DFT results

rhombohedral ScAl3O6 [R32], R32 order with 38% unlike pairs; SevenNet-0 (machine-learned potential); formation energy from the elements: -3.14 eV per atom
rhombohedral ZnHgS2 [R3m]; PBE; formation energy from the elements: -0.43 eV per atom
orthorhombic AuAgIn8 [C222]; PBEsol; formation energy from the elements: -0.05 eV per atom
orthorhombic TaIrSi2 [Pmn21]; PBE; formation energy from the elements: -0.39 eV per atom
rhombohedral Ga3Sb2PAs4 [R3m]; PET-OMat-S (machine-learned potential); formation energy from the elements: -0.04 eV per atom
NiAs-type ZrTe [P63/mmc]; optB86b-vdW; formation energy from the elements: -0.89 eV per atom
monoclinic Pb6SSe5 [Cm]; revTPSS (remark: doubtful: it includes the strain energy of another functional's geometry); formation energy from the elements: -0.43 eV per atom
rhombohedral NbV2MoSe6 [R3]; PW91 (remark: doubtful: it includes the strain energy of another functional's geometry); formation energy from the elements: -0.61 eV per atom
monoclinic MnFePd [Cm]; vdW-DF (remark: doubtful: it includes the strain energy of another functional's geometry); formation energy from the elements: 0.08 eV per atom
rhombohedral InSbSe3 [R3m]; PET-OMAD-S+D3(BJ) (machine-learned potential); formation energy from the elements: -0.37 eV per atom
TiNi [P4/nmm]; revPBE; formation energy from the elements: -0.29 eV per atom; vs observed: TiNi (phase not stated): formation enthalpy = -15.9 kcal/mol (298 K)
hexagonal Ca3BAsO3 [P63/mmc]; r2SCAN+D3(BJ)-ATM (remark: doubtful: it includes the strain energy of another functional's geometry); formation energy from the elements: -2.66 eV per atom